When Fe (Im-3m) is measured, the ordered moment is 2.2 μB (bcc, for Fe, 0 K, neutron diffraction). Within PBE, bcc Fe in Im-3m is found to have a density of states within about 0.2 eV of the Fermi level of 0.929 states/eV per atom, a mean Fermi velocity of 4.208 10⁵ m/s, a spin polarisation near the Fermi level of 45.61 % and a largest spin moment on one atom of 2.143 μB.